Computed values

Lu3O4Br [P4/mmm]
functional: PET-MAD-S 1.6 (machine-learned potential)
softest optical mode frequency at q = 0 (negative if unstable): -35.20 cm⁻¹